1. Y5Sc4In4 in P-1, Hf-on-Sc substitution (Hf(Sc)), substituted fraction x = 1/8: hybrid DFT (HSE06) (remark: doubtful: it includes the strain energy of another functional's geometry) substitution energy 0.51 eV